| formula | space group | method | E(VB) − E(VB−1) [eV] |
|---|---|---|---|
| TlPdInF6 | C2 | r²SCAN | 0.46 |